Computed values

* bare NiSi(010), in the setting Pnma, whose b is the shortest axis, surface Ni atom (bonded to 4 Si, and to 2 C of the adsorbate; 0.2 Å above the adsorbate-free surface's top heavy atom) beside reacted MgCp2 (split into C5H5Mg (on Ni) and C5H5 (on Ni and Si)), coverage 0.89 per nm²: RPBE ΔSCF on r2SCAN+rVV10 geometries (remark: its lab check passed, but had no case like this; the thin slab distorts; the surface is metastable, as it has a lower form; its calibration, in a metal, may not carry over; other products may be lower) core-level Ni 2p3/2 binding energy (from the Fermi level, calibrated to one measured line) 853.07 eV
* Ta2N (ditantalum nitride) (P-3m1), randomly distributed O_N substitutional defects, 6.1 defects per 100 lattice sites, i.e. 18% of the N sublattice: PBEsol (remark: a cell changed shape, which a film might not allow) density of states at the Fermi level 0.49 states/(eV atom)
* 6-cation-layer free-standing (0001) slab of hexagonal wurtzite ZnO (P63mc), 2×2 slab, positive and negative faces covered with NH2⁻ and H⁺, respectively, at 2 per 36 Å² each: r2SCAN+rVV10 (remark: not checked against measurements) mean bond length in cation layer 1 (counted from the polarization's positive face) 2.016 Å, mean bond length in cation layer 2 (counted from the polarization's positive face) 1.975 Å, mean bond length in cation layer 3 (counted from the polarization's positive face) 1.972 Å, mean bond length in cation layer 4 (counted from the polarization's positive face) 1.971 Å, mean bond length in cation layer 5 (counted from the polarization's positive face) 1.972 Å, mean bond length in cation layer 6 (counted from the polarization's positive face) 1.956 Å
* GaN in the NaCl (B1) structure containing 20.8% scandium on the metal sites, σ = 0, single SQS configuration, Ga38Sc10N48: r2SCAN (remark: the same calculation in r2SCAN+rVV10 missed its lab check) energy relative to the wurtzite phase 588.7 meV per formula unit
* V_O with added H near the a-Al2O3/a-SiO2 interface, a-Al2O3 side of interface 1, d = 1.2 Å: HISS (remark: one site in one model; a nearby site is lower; a lower state of another sort isn't counted; includes a wider rearrangement of the stack; a lower structure may be missing; not checked against measurements) passivation reaction energy (negative if exothermic) exchanging atoms with H2 molecules (Fermi level at mid-gap of amorphous Al2O3) -0.42 eV
* interstitial O2 molecule in a-InGaZnO of composition In:Ga:Zn = 2:1:1, charge 0, as a triplet O2 molecule, with O bonded to In at 2.43 Å, and O bonded to no metal: r2SCAN (remark: a learned potential made the glass) O-O bond length 1.219 Å, highest harmonic wavenumber of the defect's atoms, with the host held 1458 cm-1, mean Bader charge of that O -0.08 e
* (OH + H)/Si(100)-(2×1) (one pair per dimer, all OH on one side of the row), C atom (bonded to 3 H and In; one of 3 alike) of intact adsorbed InMe3, adsorbate coverage of 0.85 per nm²: r2SCAN+rVV10 bond length C-H 1.09 Å, bond length C-In 2.18 Å, height above the adsorbate-free surface's top heavy atom 1.1 Å
* single Ag adatom on freestanding 1H-MoS2 monolayer with a vertical O_S + O_S substitutional pair, initial adsorption site, periodic layer of 81 atoms per supercell: HSE06+rVV10 on r2SCAN+rVV10 geometries highest filled level relative to the vacuum (on the atom's side) -4.53 eV, lowest empty level relative to the vacuum (on the atom's side) -4.19 eV